We ran r²SCANh on NaYb3TaO6 in R-3c (spin polarization neglected) and found that its computed band-gap energy is 1.34 eV.